Computed values

* zinc-blende indium(III) phosphide [F-43m], Ga incorporated on the P sublattice, charge -1, spin 1/2, about C1 symmetry, nucleus: P with 4 In at 2.55 to 2.62 Å, 4.09 Å from the atom with the most spin: DD-PBE0 on HSE06 geometries (remark: the isotropic part lacks core polarization) ³¹P Fermi contact hyperfine constant 72.2 MHz, ³¹P dipolar HFC A_dip (A∥ = A_iso + 2A_dip) 18.2 MHz
* 4H-silicon carbide [P6_3mc], P–Sc defect pair (P_C–Sc_Si), 4H polytype, charge +1, spin 1/2, on the quasi-cubic site of C and the quasi-cubic site of Si, about Cs symmetry, nucleus: P with 3 Si at 2.14 to 2.16 Å and 1 Sc at 2.43 Å, part of the defect, 3.32 Å from the atom with the most spin: PBEsol on HSE06 geometries (remark: the isotropic part lacks core polarization; in a test radical the isotropic part was over 25% off the all-electron value) ³¹P Fermi contact hyperfine constant -4.42 MHz, ³¹P dipolar HFC A_dip (A∥ = A_iso + 2A_dip) 4.36 MHz